First-principles data

When WVC2 in P-6m2 is calculated with SevenNet-0 (machine-learned potential), the formation energy is -0.27 eV/atom.

When SrMgSi in P-6m2 is calculated with PBE+D3(BJ), the formation energy is -0.27 eV/atom.